DFT results

formula & symmetry & system & theory & remark & result \\
\hline
Ag2 Cl6 Hf1 & - & neutral Ag vacancy in a sheet, 36-atom simulation cell & r2SCAN+D3(BJ) & - & net μ_spin per cell 1 μB; highest spin magnetic moment among all atomic sites 0.101 μB \\
tetragonal uranium oxysulfide & No. 129 & P replacing S, site fraction 1/8 & HSE & - & net μ_spin per cell 15 μB; highest spin magnetic moment among all atomic sites 1.687 μB \\
SrIn2N2 & P63/mmc & neutral In vacancy, 40-atom cell & GGA-PBEsol & - & net μ_spin per cell 1 μB; highest spin magnetic moment among all atomic sites 0.296 μB \\
trigonal Cd1 Cs1 Hg1 Rb1 Sb2 & No. 156 & In replacing Hg, site fraction 1/4 & GGA-PBEsol & doubtful & net μ_spin per cell 0.439 μB; highest spin magnetic moment among all atomic sites 0.044 μB \\
rhombohedral As7 Ga2 In5 & No. 160 & Ge replacing Ga (site 1 of 2), with 25% germanium & r²SCAN & doubtful & net μ_spin per cell 0.112 μB; highest spin magnetic moment among all atomic sites 0.026 μB \\
tetragonal Br4 Mn1 Rb2 & No. 139 & Cs replacing Rb, site fraction 1/8 & vdW-DF-C09 & - & net μ_spin per cell 0.000 μB; highest spin magnetic moment among all atomic sites 4.371 μB \\
AgVF6 & P42/mcm & neutral V-on-Ag antisite, 32-atom cell & r²SCAN & - & net μ_spin per cell 4 μB \\
orthorhombic Hf2 Nb1 O8 Ti1 & No. 35 & neutral Hf vacancy (site 1 of 2), 24-atom simulation cell & HISS & - & net μ_spin per cell 2 μB; highest spin magnetic moment among all atomic sites 0.909 μB \\
monoclinic lutetium titanate & No. 12 & neutral Ti vacancy, 33-atom simulation cell & r²SCAN & - & net μ_spin per cell 4 μB; highest spin magnetic moment among all atomic sites 0.809 μB \\
CdI2-type SiS2 & P-3m1 & Mn substituting for Si, 1 in 9 & TASK & - & net μ_spin per cell 3 μB; highest spin magnetic moment among all atomic sites 3.373 μB \\
monoclinic bismuth sulfobromide & No. 11 & neutral Bi vacancy, 24-atom simulation cell & r2SCAN+D3(BJ) & - & net μ_spin per cell 1 μB; highest spin magnetic moment among all atomic sites 0.292 μB \\
rhombohedral Ba1 Ni2 O8 P2 & No. 148 & Si replacing P, site fraction 1/8 & BEEF-vdW & not the ground state & net μ_spin per cell 15 μB; highest spin magnetic moment among all atomic sites 1.589 μB \\